Calculated properties

When ordered ZnS$_{0.75}$Se$_{0.25}$ [Pmm2] is calculated with PBEsol, the unit-cell edge length a is 3.836 Å, the unit cell dimension b is 7.677 Å and the lattice constant c is 5.422 Å.
When a neutral vacancy on the O sublattice (VO) (next to 1 W) in ordered Mo$_{0.5}$W$_{0.5}$O$_{3}$ [P4mm] (32-atom cell, μ$_{i}$ = μ$_{i}$(pure element)) is calculated with SCAN (remark: doubtful: it includes the strain energy of another functional's geometry), the E$_{f}$ is 3.7 eV.
Experimentally, bulk InN (P63mc) has a band gap of 0.7 eV (300 K, direct). When wurtzite indium mononitride (10$\bar{1}$0) (thickness t = 6.2 Å) is calculated with r2SCAN, the computed direct gap E$_{g}$,dir is 0.779 eV.
We ran PBE on InN$_{3}$Sc$_{2}$ (100) [C2/m] (thickness t = 14.4 Å) and found that its ionisation energy is 4.1 eV.